formula	symmetry	observed	theory	remark	bulk modulus [GPa]
inverse spinel Fe₂NiO₄	No. 74	Fe2NiO4 (Fd-3m): bulk modulus 187.7 GPa (polycrystal, 298 K, adiabatic)	revPBE+D3	D3 may have made this false	182
B₄Li₂O₇	No. 110	-	r²SCAN+D3, Reuss's bound, as under hydrostatic pressure	-	41